Computed values

Sr2Au3ZnAl4 (No. 115) was studied in DFT (r2SCAN), where its Sr 4d contribution to N(EF) in states per eV per Sr atom equals 0.54, its Au 5d contribution to N(EF) in states per eV per Au atom equals 0.086, its Zn 3d contribution to N(EF) in states per eV per Zn atom equals 0.013 and its Al 3p contribution to N(EF) in states per eV per Al atom equals 0.52.
Within DFT (r2SCAN), Nb4C2AsS (No. 187) is found to have a Nb 4d contribution to N(EF) in states per eV per Nb atom of 0.59, a C 2p contribution to N(EF) in states per eV per C atom of 0.076, an As 4s contribution to N(EF) in states per eV per As atom of 0.014, an As 4p contribution to N(EF) in states per eV per As atom of 0.17 and a S 3p contribution to N(EF) in states per eV per S atom of 0.16.
Within DFT (r2SCAN), Hf6CN (P-31c) is found to have a Hf 5d contribution to N(EF) in states per eV per Hf atom of 0.77, a C 2p contribution to N(EF) in states per eV per C atom of 0.20 and a N 2p contribution to N(EF) in states per eV per N atom of 0.11.
Within DFT (r2SCAN), Sc6SnP2Se3 (No. 12) is found to have a Sc 3d contribution to N(EF) in states per eV per Sc atom of 0.62, a Sn 5s contribution to N(EF) in states per eV per Sn atom of 0.004, a Sn 5p contribution to N(EF) in states per eV per Sn atom of 0.25, a P 3p contribution to N(EF) in states per eV per P atom of 0.049 and a Se 4p contribution to N(EF) in states per eV per Se atom of 0.070.
Within r²SCAN+rVV10, Zr4GeTe5 (C2/m) is found to have a Zr 4d contribution to N(EF) in states per eV per Zr atom of 0.72, a Ge 4s contribution to N(EF) in states per eV per Ge atom of 0.006, a Ge 4p contribution to N(EF) in states per eV per Ge atom of 0.072, a Te 5s contribution to N(EF) in states per eV per Te atom of 0.003 and a Te 5p contribution to N(EF) in states per eV per Te atom of 0.18.
Within DFT (r2SCAN), Hf2GaN (No. 194) is found to have a Hf 5d contribution to N(EF) in states per eV per Hf atom of 0.43, a Ga 4s contribution to N(EF) in states per eV per Ga atom of 0.010, a Ga 4p contribution to N(EF) in states per eV per Ga atom of 0.17 and a N 2p contribution to N(EF) in states per eV per N atom of 0.052.
Fe6Sn23 (Fm-3m) was studied in DFT (r2SCAN), where its Fe 3d contribution to N(EF) in states per eV per Fe atom equals 1.02, its Sn 5s contribution to N(EF) in states per eV per Sn atom equals 0.074 and its Sn 5p contribution to N(EF) in states per eV per Sn atom equals 0.32.
Sc3HfZr2 (No. 59) was studied in DFT (r2SCAN), where its Sc 3d contribution to N(EF) in states per eV per Sc atom equals 1.08, its Hf 5d contribution to N(EF) in states per eV per Hf atom equals 0.94 and its Zr 4d contribution to N(EF) in states per eV per Zr atom equals 0.94.
Sr3Mn4Ge4 (No. 217) was studied in DFT (r2SCAN), where its Sr 4d contribution to N(EF) in states per eV per Sr atom equals 0.074, its Mn 3d contribution to N(EF) in states per eV per Mn atom equals 0.16, its Ge 4s contribution to N(EF) in states per eV per Ge atom equals 0.009 and its Ge 4p contribution to N(EF) in states per eV per Ge atom equals 0.16.
Within DFT (r2SCAN), CuAuZn2 (No. 119) is found to have a Cu 3d contribution to N(EF) in states per eV per Cu atom of 0.059, an Au 5d contribution to N(EF) in states per eV per Au atom of 0.044 and a Zn 3d contribution to N(EF) in states per eV per Zn atom of 0.006.
Hf2TaGa2 (P4/mbm) was studied in DFT (r2SCAN), where its Hf 5d contribution to N(EF) in states per eV per Hf atom equals 0.71, its Ta 5d contribution to N(EF) in states per eV per Ta atom equals 1.32, its Ga 4s contribution to N(EF) in states per eV per Ga atom equals 0.005 and its Ga 4p contribution to N(EF) in states per eV per Ga atom equals 0.13.
MnCo2Al3 (No. 123) was studied in DFT (r2SCAN), where its Mn 3d contribution to N(EF) in states per eV per Mn atom equals 0.67, its Co 3d contribution to N(EF) in states per eV per Co atom equals 0.31 and its Al 3p contribution to N(EF) in states per eV per Al atom equals 0.11.
Within DFT (r2SCAN), ScNb5C5 (No. 12) is found to have a Sc 3d contribution to N(EF) in states per eV per Sc atom of 0.14, a Nb 4d contribution to N(EF) in states per eV per Nb atom of 0.54 and a C 2p contribution to N(EF) in states per eV per C atom of 0.14.
Within DFT (r2SCAN), Zr4VZn3 (No. 123) is found to have a Zr 4d contribution to N(EF) in states per eV per Zr atom of 0.36, a V 3d contribution to N(EF) in states per eV per V atom of 0.38 and a Zn 3d contribution to N(EF) in states per eV per Zn atom of 0.005.
Within DFT (r2SCAN), Sc3PtGa3 (C2/m) is found to have a Sc 3d contribution to N(EF) in states per eV per Sc atom of 0.71, a Pt 5d contribution to N(EF) in states per eV per Pt atom of 0.20, a Ga 4s contribution to N(EF) in states per eV per Ga atom of 0.015 and a Ga 4p contribution to N(EF) in states per eV per Ga atom of 0.27.
MoNiB (No. 62) was studied in DFT (r2SCAN), where its Mo 4d contribution to N(EF) in states per eV per Mo atom equals 0.78, its Ni 3d contribution to N(EF) in states per eV per Ni atom equals 0.76 and its B 2p contribution to N(EF) in states per eV per B atom equals 0.18.
Within DFT (r2SCAN), La2Au3Al (No. 25) is found to have a La 5d contribution to N(EF) in states per eV per La atom of 0.94, a La 4f contribution to N(EF) in states per eV per La atom of 0.12, an Au 5d contribution to N(EF) in states per eV per Au atom of 0.060 and an Al 3p contribution to N(EF) in states per eV per Al atom of 0.62.
Pt9Sn2Bi (No. 123) was studied in DFT (r2SCAN), where its Pt 5d contribution to N(EF) in states per eV per Pt atom equals 0.26, its Sn 5s contribution to N(EF) in states per eV per Sn atom equals 0.017, its Sn 5p contribution to N(EF) in states per eV per Sn atom equals 0.18, its Bi 6s contribution to N(EF) in states per eV per Bi atom equals 0.10 and its Bi 6p contribution to N(EF) in states per eV per Bi atom equals 0.43.
Within DFT (r2SCAN), Pd4AuSe8 (No. 216) is found to have an Au 5d contribution to N(EF) in states per eV per Au atom of 0.094, a Pd 4d contribution to N(EF) in states per eV per Pd atom of 0.42 and a Se 4p contribution to N(EF) in states per eV per Se atom of 0.45.
Within r²SCAN+rVV10, Y4GeSb2Se (P2/m) is found to have an Y 4d contribution to N(EF) in states per eV per Y atom of 0.15, a Ge 4s contribution to N(EF) in states per eV per Ge atom of 0.001, a Ge 4p contribution to N(EF) in states per eV per Ge atom of 0.19, a Sb 5s contribution to N(EF) in states per eV per Sb atom of 0.001, a Sb 5p contribution to N(EF) in states per eV per Sb atom of 0.11 and a Se 4p contribution to N(EF) in states per eV per Se atom of 0.025.
Within DFT (r2SCAN), Ta3Nb2B6 (No. 65) is found to have a Ta 5d contribution to N(EF) in states per eV per Ta atom of 0.41, a Nb 4d contribution to N(EF) in states per eV per Nb atom of 0.54 and a B 2p contribution to N(EF) in states per eV per B atom of 0.064.
Within DFT (r2SCAN), CaPdZn2Ge (No. 44) is found to have a Ca 3d contribution to N(EF) in states per eV per Ca atom of 0.56, a Pd 4d contribution to N(EF) in states per eV per Pd atom of 0.30, a Zn 3d contribution to N(EF) in states per eV per Zn atom of 0.014, a Ge 4s contribution to N(EF) in states per eV per Ge atom of 0.043 and a Ge 4p contribution to N(EF) in states per eV per Ge atom of 0.65.
La2IrGe2 (No. 12) was studied in DFT (r2SCAN), where its La 5d contribution to N(EF) in states per eV per La atom equals 0.70, its La 4f contribution to N(EF) in states per eV per La atom equals 0.080, its Ir 5d contribution to N(EF) in states per eV per Ir atom equals 0.55, its Ge 4s contribution to N(EF) in states per eV per Ge atom equals 0.021 and its Ge 4p contribution to N(EF) in states per eV per Ge atom equals 0.42.
Ti3Rh2Au3 (No. 189) was studied in DFT (r2SCAN), where its Ti 3d contribution to N(EF) in states per eV per Ti atom equals 1.33, its Rh 4d contribution to N(EF) in states per eV per Rh atom equals 0.17 and its Au 5d contribution to N(EF) in states per eV per Au atom equals 0.17.